DFT results

| compound | system | functional | remark | result |
|---|---|---|---|---|
| cubic diamond (C) | sulfur at a substitutional site next to sulfur at a substitutional site (SC–SC), charge +1, spin 1/2, about C2h symmetry, nucleus: C with 4 C at 1.52 to 1.56 Å, 2.91 Å from the atom with the most spin, mean of 4 alike | DD-PBE0 on HSE06 geometries | - | isotropic HFCC for ¹³C 11.6 MHz; b(¹³C) (where A∥ = a + 2b) 0.49 MHz; atomic spin population (Voronoi partitioning) 0.003 electrons |
| 4H-SiC | silicon-site beryllium (BeSi), 4H polytype, charge -1, spin 1/2, on the hexagonal site of Si, about Cs symmetry, nucleus: C with 1 Be at 1.83 Å and 3 Si at 1.84 to 1.85 Å, 3.23 Å from the atom with the most spin | r²SCAN on HSE06 geometries | in a test radical the isotropic part was over 25% off the all-electron value | isotropic HFCC for ¹³C 9.95 MHz; b(¹³C) (where A∥ = a + 2b) 3.68 MHz |